DFT results

| Crystal | Symmetry | Case | Functional | Theoretical minimum direct band gap [eV] |
|---|---|---|---|---|
| Zn<sub>2</sub>SiGeP<sub>4</sub> | Pc, no. 7 | biaxially strained by +3.6% in the (010) plane | HSE06@PBE | 1.716 |